Calculations on trigonal KNpGeBr<sub>6</sub> (No. 163) with r2SCAN+U yield an energy above the hull (EAH) of 36 meV atom⁻¹ and a ρ of 4.11 g/cm^3.
With r2SCAN meta-GGA, we obtain for trigonal LaRhPdIn intermetallic (No. 164) a calculated energy band gap of 0.00 eV.
Calculations on tetragonal sodium lithium silver iodide NaLiAg<sub>2</sub>I<sub>4</sub> (No. 82) with r2SCAN+rVV10 shifted to the HSE06 gap yield a direct absorption onset at α = 1 μm⁻¹ of 3.66 eV, a calculated excess of the optical onset over the energy gap of 0.02 eV, a direct absorption onset at α = 10 μm⁻¹ of 4.62 eV, a direct optical absorption coefficient α at λ = 589 nm of 0.00 per μm and an ideal PCE at 0.5 μm absorber thickness (direct transitions only) of 0.6 %.
With r2SCAN meta-GGA, we obtain for tetragonal MnNi<sub>6</sub>Al intermetallic (No. 123) a colour parameter L* of 84, an a* of -3, a colour coordinate b* of 5 and a chroma in the CIE L*a*b* colour space of 5.
With r2SCAN meta-GGA, we obtain for Mg3Ag2Zn (Cmmm) an average Bader charge of Mg of 1.55 e, an average Bader charge of Ag of -1.63 e and an average Bader charge of Zn of -1.39 e.
With HSE06 hybrid DFT, we obtain for triclinic C<sub>16</sub>H<sub>17</sub>AlBrNS (No. 2) a calculated minimum direct band gap of 3.49 eV and a calculated electronic band gap E<sub>g</sub> with SOC included of 3.44 eV.
Calculations on trigonal Au<sub>7</sub>Zn<sub>2</sub> intermetallic (No. 164) with r2SCAN meta-GGA yield a colour parameter L* of 89, an a* of 3, a colour coordinate b* of 21 and a chroma in the CIE L*a*b* colour space of 21.
With r2SCAN+rVV10, we obtain for monoclinic PtN<sub>2</sub>Se<sub>2</sub> (No. 12) a m<sub>e</sub>* of 0.64 m_0.
Calculations on monoclinic CeCrOSe<sub>2</sub> (No. 12) with r2SCAN meta-GGA yield a cell volume per atom of 18.7 Å³ per atom.
With r2SCAN+rVV10, we obtain for FrMnP (P4/nmm) a shortest Mn–P bond length of 2.48 Å and a shortest Fr–P bond length of 3.53 Å.
Calculations on tetragonal Mn<sub>4</sub>Pd<sub>4</sub>Pt<sub>5</sub> intermetallic (No. 87) with r2SCAN meta-GGA yield a maximum sphere-projected spin moment of 4.09 Bohr magnetons and an energy difference E<sub>non</sub>-AM − E<sub>AM</sub> between the most stable non-altermagnetic and altermagnetic orders of -30 meV per magnetic atom.
Calculations on NdCuAl (P-62m) with r2SCAN meta-GGA yield a reflectance at 450 nm of 52 %, a reflectance at 550 nm of 55 %, a reflectance at 633 nm of 55 % and a reflectance at 650 nm of 55 %.
Calculations on triclinic C<sub>19</sub>H<sub>12</sub>F<sub>4</sub>I<sub>2</sub>O<sub>2</sub>S (No. 2) with r2SCAN+rVV10 yield a n(S 3p) per atom summed over filled states of 2.7, a centroid of the occupied S 3p PDOS (E<sub>VBM</sub> = 0) of -5.01 eV, a n(I 5p) per atom summed over filled states of 4.8, a centroid of the occupied I 5p PDOS (E<sub>VBM</sub> = 0) of -2.08 eV, a n(F 2p) per atom summed over filled states of 5.2 and a centroid of the occupied F 2p PDOS (E<sub>VBM</sub> = 0) of -6.76 eV.
Calculations on trigonal Ca<sub>10</sub>(PO<sub>4</sub>)<sub>6</sub>Se (No. 147) with r2SCAN shifted to the HSE06 gap yield an index of refraction at 589 nm for light polarized perpendicular to the c-axis of 1.74 and a n<sub>c</sub>(589 nm) of 1.76.
Calculations on cubic francium thallium gold chloride Fr<sub>2</sub>TlAuCl<sub>6</sub> (No. 225) with r2SCAN+rVV10 yield an interband ε<sub>2</sub> at 3 eV of 0.33 and an interband ε<sub>2</sub> at 5 eV of 1.1.
Calculations on Ba3Pt2Ga4 (C2/m) with r2SCAN meta-GGA yield a D(E<sub>F</sub>) of 0.57 per eV per atom.
With r2SCAN+rVV10, we obtain for tetragonal LaGaBi<sub>2</sub> intermetallic (No. 123) a shear modulus G of 18.8 GPa, a modulus of elasticity of 50.8 GPa, a Poisson coefficient of 0.35, a ρ of 9.26 g/cm^3, a bulk modulus (K) of 56.5 GPa and a universal elastic anisotropy index of 1.1.
Calculations on tetragonal Sr<sub>2</sub>Au<sub>4</sub>Ge<sub>3</sub>Sb (No. 115) with r2SCAN meta-GGA yield a n(Au 5d) per atom summed over filled states of 9.6, a mean energy of the filled gold 5d states measured from the Fermi level of -5.05 eV, a n(Ge 4s) per atom summed over filled states of 1.7, a mean energy of the filled germanium 4s states measured from the Fermi level of -8.47 eV, a n(Ge 4p) per atom summed over filled states of 3.2 and a mean energy of the filled germanium 4p states measured from the Fermi level of -3.21 eV.
Calculations on tetragonal uranium iridium silicide UIrSi<sub>3</sub> (No. 107) with r2SCAN meta-GGA yield an average Bader charge of U of 1.61 e, an average Bader charge of Ir of -2.50 e and an average Bader charge of Si of 0.30 e.
With r2SCAN meta-GGA, we obtain for Au4In2SnBi (Fmmm) an ω<sub>p</sub> of 8.06 eV, an RMS Fermi velocity of 12.5 ×10⁵ m/s, a ρ·λ of 10.0 ×10⁻¹⁶ Ω m², a minimum unscreened plasma frequency of 7.90 eV, a maximum Drude plasma frequency of 8.25 eV and a ρλ product along the best axis of 9.35 ×10⁻¹⁶ Ω m².
Calculations on fluoro-tremolite Ca<sub>2</sub>Mg<sub>5</sub>Si<sub>8</sub>O<sub>22</sub>F<sub>2</sub> with r2SCAN meta-GGA yield a pressure derivative of the band gap of 60.1 meV/GPa, a calculated dE_g/d ln V of -4.99 eV, a calculated logarithmic volume derivative of the minimum direct bandgap of -4.99 eV and a bulk modulus (K) of 82.9 GPa.
With r2SCAN meta-GGA, we obtain for orthorhombic AgZnGa<sub>2</sub> intermetallic (No. 53) an interband ε<sub>2</sub> at 3 eV of 10 and an interband ε<sub>2</sub> at 5 eV of 2.7.
With r2SCAN meta-GGA, we obtain for orthorhombic europium nickel phosphide EuNi<sub>2</sub>P<sub>4</sub> (No. 70) (remark: metallic, and in good metals electrons carry most of the heat) a ratio of bulk to shear moduli (K/G) of 2.09, a longitudinal elastic wave velocity (v<sub>l</sub>) of 5.76 km/s, a sound velocity v<sub>T</sub> (shear mode) of 3.11 km/s, a mean sound velocity v<sub>m</sub> of 3.48 km/s, a Debye temperature (Θ<sub>D</sub>) of 408 K and a minimum lattice contribution to the thermal conductivity of 1.0 W/mK.
With r2SCAN+U, we obtain for triclinic strontium zirconium vanadium oxide Sr<sub>2</sub>ZrVO<sub>6</sub> (No. 2) an enthalpy of formation of -3.29 eV atom⁻¹.
Calculations on orthorhombic magnesium aluminum fluoride MgAlF<sub>5</sub> (No. 71) with r2SCAN meta-GGA yield a magnitude of C<sub>Q</sub>(Al) of 2.74 MHz and a highest Al NQR frequency of 0.823 MHz.
With r2SCAN meta-GGA, we obtain for Dy(SO4)F (Pnma) a cell volume per atom of 13.1 Å³ per atom.
Calculations on cubic gadolinium gallium oxide Gd<sub>3</sub>GaO (No. 221) with r2SCAN meta-GGA yield a partial DOS of Gd 5d states at E<sub>F</sub> per eV and Gd atom of 0.50, a partial DOS of Gd 4f states at E<sub>F</sub> per eV and Gd atom of 0.067, a partial DOS of Ga 4s states at E<sub>F</sub> per eV and Ga atom of 0.034, a partial DOS of Ga 4p states at E<sub>F</sub> per eV and Ga atom of 0.16 and a partial DOS of O 2p states at E<sub>F</sub> per eV and O atom of 0.050.
Calculations on monoclinic Zr<sub>2</sub>Pd<sub>2</sub>Ga<sub>3</sub> intermetallic (No. 12) with r2SCAN meta-GGA yield an EFG V<sub>zz</sub> (Zr) of -3.03 ×10²¹ V/m², a zirconium electric field gradient (EFG) asymmetry parameter of 0.50, a magnitude of C<sub>Q</sub>(Zr) of 12.9 MHz, a highest Zr NQR frequency of 3.71 MHz, an EFG V<sub>zz</sub> (Pd) of 5.59 ×10²¹ V/m² and a palladium electric field gradient (EFG) asymmetry parameter of 0.35.
Calculations on tetragonal copper magnesium aluminum sulfide Cu<sub>2</sub>MgAlS<sub>4</sub> (No. 121) with r2SCAN meta-GGA yield a reflectance at 450 nm of 14 %, a reflectance at 550 nm of 10 %, a reflectance at 633 nm of 12 % and a reflectance at 650 nm of 13 %.
With r2SCAN shifted to the HSE06 gap, we obtain for triclinic potassium rhodium oxide K<sub>3</sub>RhO<sub>4</sub> (No. 2) a n (λ = 589 nm, E at 37° to c) of 2.01, a 589 nm refractive index along an indicatrix axis inclined at 33° to b of 2.09 and a n (λ = 589 nm, E at 58° to c) of 2.36.
Calculations on Zr8Pd3In (P4/mmm) with r2SCAN meta-GGA yield an absorption cross section per particle volume (C<sub>abs</sub>/V) for a small sphere immersed in water, 400 to 700 nm of 14 μm²/μm³ and an absorption cross section per particle volume (C<sub>abs</sub>/V) for a small sphere immersed in water, 700 to 1350 nm of 3.9 μm²/μm³.
With r2SCAN+U, we obtain for orthorhombic tungsten oxide W<sub>3</sub>O<sub>8</sub> (No. 65) an absorption cross section per particle volume (C<sub>abs</sub>/V) for a small sphere immersed in water, 400 to 700 nm of 3.4 μm²/μm³ and an absorption cross section per particle volume (C<sub>abs</sub>/V) for a small sphere immersed in water, 700 to 1350 nm of 19 μm²/μm³.